Computed values

Calculations on an O atom (bonded to 1 In, 1 Ga and 2 Zn; 3.99 Å from the defect) at an O vacancy (charge +2; the missing O was bonded to 1 In, 1 Ga and 1 Zn; nearest metals Zn at 1.9 Å, In at 2.2 Å, Zn at 2.5 Å, Ga at 3.1 Å and Zn at 3.4 Å) in amorphous InGaZnO4 quenched at 270 K/ps with HSE06 on r2SCAN geometries (remark: such values missed their lab check; a learned potential made the glass; includes a lasting rearrangement of the glass) yield a quadrupole coupling C_Q of ¹⁷O of 3.52 MHz.
With HSE06 on r2SCAN geometries, we obtain for an O atom (bonded to 2 Ga and 2 Zn; 3.23 Å from the defect) at an O vacancy holding one H (charge -1; as H on metal; the missing O was bonded to 2 Ga and 1 Zn; nearest metals Ga at 1.4 Å, Ga at 2.1 Å, Zn at 2.6 Å, Ga at 2.9 Å and Ga at 3.1 Å) in a-InGaZnO (In:Ga:Zn = 1:2:1) (remark: such values missed their lab check; a learned potential made the glass; it may ionize in a larger cell; metals trap two of the electrons, and in HSE06 such forms are almost never as stable as charge +1) a quadrupole coupling C_Q of ¹⁷O of -3.12 MHz.
Calculations on an O atom (bonded to 1 In, 1 Ga and 1 Zn; 1.99 Å from the defect) at interstitial H (charge -1; as a hydroxyl; nearest metals Zn at 2.4 Å, Zn at 2.4 Å, Zn at 2.5 Å, Zn at 2.8 Å and In at 2.9 Å) in a-InGaZnO (In:Ga:Zn = 1:1:2) with LAK on r2SCAN geometries (remark: such values missed their lab check; a learned potential made the glass; it may ionize in a larger cell; metals trap two of the electrons, and in HSE06 such forms are almost never as stable as charge +1; includes a lasting rearrangement of the glass) yield a quadrupole coupling C_Q of ¹⁷O of 4.30 MHz.
With DFT-r2SCAN, we obtain for an O atom (bonded to 2 In and 1 Ga; 2.45 Å from the defect) at interstitial H (charge -1; as a hydroxyl; nearest metals Ga at 2.6 Å, In at 2.7 Å, In at 2.7 Å, In at 2.8 Å and Ga at 3.0 Å) in a-In-Ga-O (cation ratio In:Ga = 2:1) (remark: such values missed their lab check; a learned potential made the glass; it may ionize in a larger cell; metals trap two of the electrons, and in HSE06 such forms are almost never as stable as charge +1) a quadrupole coupling C_Q of ¹⁷O of 4.86 MHz and a field-gradient asymmetry η of 0.12.